{"formula": "aqueous cleavage of the Ge-Ge bond of Ge(OH)-Ge at a corner of a ten-atom cage cut from germanium and capped with H, as on a (111) face (a cluster model of germanium) by water", "case": "3 additional explicit water molecules, pure water, associative mechanism", "xc": "r2SCAN-D4/SMD//B3LYP-D4", "remark": "this method missed its lab check; no saddle was found, so a constrained structure stands in for it; in ωB97M-V/SMD it lies below a neighboring minimum, so is no barrier from that side", "ΔG(TS2, Ge–Ge cleavage) vs. separated reactants at 25 °C [kJ/mol]": 129.0}
{"formula": "Si–Si bond cleavage by aqueous NH2O⁻ at the (100)-like Si(OH)2-Si edge site of the H-terminated Si10 cage cluster", "case": "with 3 extra explicit water molecules and 1 M etchant, via an associative route", "xc": "ωB97M-V/C-PCM//B3LYP-D4", "remark": "this method missed its lab check; in ωB97M-V/SMD it lies below a neighboring minimum, so is no barrier from that side", "ΔG(TS2, Si–Si cleavage) vs. separated reactants at 25 °C [kJ/mol]": -25.6}
{"formula": "hydrolysis of the Si–O bond in the SiGe cluster model Si(GeH3)3-OH by H2O in aqueous solution", "case": "3 additional explicit water molecules, pure water, associative mechanism", "xc": "PBE0-D3(BJ)/SMD//B3LYP-D4", "remark": "this method missed its lab check; in ωB97M-V/SMD it lies below a neighboring minimum, so is no barrier from that side", "Gibbs free energy ΔG at 25 °C of the second transition state, in which the Si–O bond breaks and H is transferred, referenced to infinitely separated reactants [kJ/mol]": 75.9}
{"formula": "the aqueous cleavage of the Sn-O bond of Sn(OH)3-OSn(OH)3 (a cluster model of SnO2) by two HF", "case": "3 further explicit waters, etchant at 1 mol/L, its parts already together, a path on which the metal first binds the new group", "xc": "ωB97M-V/C-PCM//B3LYP-D4", "remark": "this method missed its lab check; includes the metal's uptake of water; the metal may hold too few waters; forms with a further bridge, which can be much lower, were left out", "ΔG_TS2 (Sn-F bond forming + H transfer, T = 25 °C, relative to the free reactants) [kJ/mol]": -115.1}
{"formula": "the aqueous cleavage of the Si-O bond of Si(OSiH3)(OH)F-OSiH3 (a cluster model of SiO2) by HF with HCl", "case": "3 further explicit waters, etchant at 1 mol/L, its parts already together, associative path", "xc": "PBE0-D3(BJ)/SMD//B3LYP-D4", "remark": "this method missed its lab check; in ωB97M-V/SMD it lies below a neighboring minimum, so is no barrier from that side", "ΔG of TS2 vs. separated reactants (H transfer, 25 °C) [kJ/mol]": 41.6}
{"formula": "cleavage of the Sc–N bond by aqueous HF2⁻ in the Sc(OH)2(H2O)-NHSc(OH)2(H2O) cluster model of ScN", "case": "3 additional explicit H₂O, etchant at 1 mol L⁻¹, path starting with binding of the new group at the metal center", "xc": "ωB97M-V/C-PCM//B3LYP-D4", "remark": "this method missed its lab check; includes the metal's uptake of water; the metal may hold too few waters; forms with a further bridge, which can be much lower, were left out", "ΔG(TS2) relative to separated reactants at 25 °C, Sc–F forms and Sc–O breaks [kJ/mol]": -104.1, "Gibbs free energy of TS3 (Sc-N bond cleavage and H transfer) relative to the separated reactants at 25 °C [kJ/mol]": -110.7}
{"formula": "the aqueous cleavage of the Ti-N bond of Ti(OOH)(OH)2-NHTi(OH)3 (a cluster model of titanium nitride in peroxide) by HCl", "case": "3 further explicit waters, etchant at 1 mol/L, its parts already together, a path on which the metal first binds the new group", "xc": "ωB97M-V/C-PCM//B3LYP-D4", "remark": "this method missed its lab check; no saddle was found, so a constrained structure stands in for it; includes the metal's uptake of water; the metal may hold too few waters; forms with a further bridge, which can be much lower, were left out", "ΔG‡(TS2) with respect to the separated reactants for Ti–N bond scission at 25 °C [kJ/mol]": -9.7}
{"formula": "HF-induced rupture of the Si-O linkage in the Si(C6H5)(OH)2-OSiH3 cluster (a model of a low-k film or a silane monolayer) in aqueous solution", "case": "with 3 extra explicit water molecules and 1 M etchant, via an associative route", "xc": "PBE0-D3(BJ)/SMD//B3LYP-D4", "remark": "this method missed its lab check; in ωB97M-V/SMD it lies below a neighboring minimum, so is no barrier from that side", "ΔG of TS2 vs. separated reactants (H transfer, 25 °C) [kJ/mol]": 40.2}
{"formula": "cleavage of the Si–Ge bond by aqueous F⁻ in the Si(GeH3)(SiH3)(OH)-GeH3 cluster model of SiGe", "case": "with 3 extra explicit water molecules and 1 M etchant, via an associative route", "xc": "ωB97M-V/C-PCM//B3LYP-D4", "remark": "this method missed its lab check; no saddle was found, so a constrained structure stands in for it", "ΔG‡(TS2) with respect to the separated reactants for Si–Ge bond scission at 25 °C [kJ/mol]": 33.5}
{"formula": "aqueous-phase Si–H bond scission by H2O with H3PO4 assistance in the Si model cluster Si(SiH3)2(OH)-H", "case": "with 3 extra explicit water molecules and 1 M etchant, via an associative route", "xc": "ωB97M-V/SMD//B3LYP-D4", "remark": "this method missed its lab check; in ωB97M-V/SMD it lies below a neighboring minimum, so is no barrier from that side", "ΔG of TS2 vs. separated reactants (H transfer, 25 °C) [kJ/mol]": 103.9}
{"formula": "the aqueous cleavage of the Si-N bond of Si(NHSiH3)2(NH2)-NHSiH3 (a cluster model of silicon nitride) by HF", "case": "3 further explicit waters, etchant at 1 mol/L, associative path", "xc": "ωB97M-V/SMD//B3LYP-D4", "remark": "this method missed its lab check; in ωB97M-V/SMD it lies below a neighboring minimum, so is no barrier from that side", "Gibbs free energy of TS2 (2 H transfers) relative to the separated reactants at 25 °C [kJ/mol]": 24.3}
{"formula": "Si–O bond cleavage in Si(OH)3-OGe(OH)3 (a cluster model of SiGe oxide) by aqueous H2F3⁻", "case": "with 3 extra explicit water molecules and 1 M etchant, via an associative route", "xc": "ωB97M-V/SMD//B3LYP-D4", "remark": "this method missed its lab check; in ωB97M-V/SMD it lies below a neighboring minimum, so is no barrier from that side", "ΔG of TS2 vs. separated reactants (H transfer, 25 °C) [kJ/mol]": 14.0, "Gibbs free energy of TS3 (Si-O bond cleavage and H transfer) relative to the separated reactants at 25 °C [kJ/mol]": 12.5}